First-principles data

DFT (LDA) predicts that cubic MnTiF₆ in Fm3̄m (-1.5% biaxial strain in the (111) plane) has a total magnetic moment per atom of 0.62 μB/atom.
DFT-PBEsol predicts that rhombohedral LuScO₃ in R3m (remark: without LO-TO splitting) has a top zone-centre optical mode of 618 cm-1.
PET-OMat-S (machine-learned potential) predicts that Mn16SnGe in C2/m has a bulk modulus B of 153 GPa.
DFT-HSE06 predicts that Cr2Ir in Fd-3m (+1% biaxial strain in the (001) plane) has a mean atomic volume of 12.1 Å³/atom.
BEEF-vdW predicts that hexagonal PtCu₆In in P6̄m2 (at 2.5 GPa) has a mean atomic volume of 13.7 Å³/atom.
DFT-r2SCAN gives rhombohedral Mn₄Co₈Sn₃Si in R3̄m (on the lattice of Mn4Co8Ge3Si) a total magnetic moment per atom of 1.25 μB/atom.
DFT-r2SCAN gives hexagonal Fe₄SnC₂Se in P6̄m2 (on the lattice of V4SnC2Se) an average nearest-neighbor distance ⟨d_NN⟩ of 2.197 angstrom and an avg. NN distance at the Fe site (3 neighbors) of 2.028 angstrom.
DFT-PBEsol predicts that monoclinic RbNbCl₆ in C2/m (remark: doubtful: it relaxed to a cell whose proportions differ from the given one's by over 8%) has a CBM effective mass of 1.60 m_0.
SevenNet-0 (machine-learned potential) predicts that rhombohedral Sc₄Pd₃ in R3̄m has a formation energy of -0.76 eV atom⁻¹.
LDA (VWN) predicts that hexagonal La₆InPb₂ in P6̄2m has a N(E) within ~0.2 eV of E_F of 1.541 states/eV per atom.
MACE-MPA-0 (machine-learned potential) gives hexagonal HfNi₆Ge₆ in P6/mmm (-1.5% biaxial strain in the (0001) plane) a strain energy per atom of 5.816 meV per atom and an avg. in-plane stress (+ = tension) of -4.669 GPa.
AM05 gives cubic FeMgIn₃ in Pm3̄m (remark: not the ground state; doubtful) a N(E) within ~0.2 eV of E_F of 0.592 states/eV per atom.
PET-MAD-S 1.6 (machine-learned potential) predicts that tetragonal Na₂LaYS₄ in I4̄m2 has a single-crystal elastic constant C44 of 28.39 GPa, a Poisson's ratio (Voigt–Reuss–Hill average) of 0.234, an isotropic aggregate V_P of 5.194 km/s, a shear sound speed (polycrystalline) of 3.061 km/s and a Debye temperature (elastic) of 350.9 K.
HSEsol+SOC gives cubic NaBa₄Ta₃O₁₂ in Im3̄m (+1.5% shear strain between [110] and [001]) (remark: doubtful: the result may have an error that comes from the set-up or the analysis) a reciprocal of the direction-averaged inverse hole effective mass of 0.939 m_0.
DFT-PBEsol predicts that monoclinic SnHg₅SeTe₅ in Pm has a formation energy of -0.12 eV atom⁻¹.
DFT-HSE06 predicts that hexagonal W₃Se₂Te₄ in P6̄m2 has a calculated E_g^dir of 0.752 eV.
CHGNet 0.3.0 (machine-learned potential) gives tetragonal KGaGeO₄ in I4̄ (-3% uniaxial strain along [110]) a strain energy per atom of 2.100 meV per atom and a uniaxial stress σ (positive in tension) of -1.242 GPa.
PBEsol+DMFT predicts that Ba2CoAuN in P4/mmm (+0.5% biaxial strain in the (001) plane) has a maximum PM-phase persistent d-shell moment of 1.188 μB, a largest instantaneous d-shell moment m_inst of 1.848 μB and an effective mass enhancement of 3.031.
DD-PBE0 gives monoclinic GaBr₂ in C2/m (at 6 GPa) a strong-absorption onset (α = 10 μm⁻¹) of 4.291 eV, a R at 589 nm of 14.22 %, a RI at 589 nm of 2.211, an extinction coefficient k at 589 nm of 0.000, a RI at 193 nm of 2.303 and an extinction coefficient k at 193 nm of 1.106.
SCAN+rVV10 gives SnC2N4 in Pn-3m (remark: doubtful) a reciprocal of the direction-averaged inverse hole effective mass of 1.923 m_0.
GLLB-SC gives YGaCl6 in R-3 (remark: doubtful) a reciprocal of the direction-averaged inverse hole effective mass of 1.210 m_0.
DFT-r2SCAN predicts that monoclinic MnGe₇SeTe₇ in Cm has a CBM effective mass of 0.22 m_0.
PET-OMat-S (machine-learned potential) predicts that tetragonal Ta₄V in I4/m has a bulk modulus B of 184 GPa.
SCAN gives trigonal RuIr in P3̄m1 (-3% biaxial strain in the (0001) plane, other dimensions held) (remark: doubtful: the average over energy may be far from the value at the Fermi level itself, and can even change the other way) a N(E) within ~0.2 eV of E_F of 0.753 states/eV per atom.